Simulation summary

Bi1 Br6 Sb1 (space group R3) / PBE+D3(BJ) / lowest optical phonon frequency at Γ (imaginary shown as negative): 38.59 cm-1 / direction-averaged optical dielectric constant: 5.146